First-principles data

tetragonal PbTiO3 in P4mm, -1.6% uniaxial strain along [001] by PBE => wavenumber of the lowest-lying optical phonon at the Brillouin zone centre (negative if imaginary) 95.69 cm⁻¹, ⟨ε∞⟩ 6.233, long-wavelength index of refraction (isotropic average) 2.497, birefringence n∥ − n⊥ relative to the optic axis -0.076; vs experiment: unstrained PbTiO3 (P4mm): electronic permittivity = 6.25, refractive index = 2.668 (ceramic, at 633 nm)
SbGaAlP3 in P3m1 by PET-OMat-S (machine-learned potential) => wavenumber of the lowest-lying optical phonon at the Brillouin zone centre (negative if imaginary) 43.84 cm⁻¹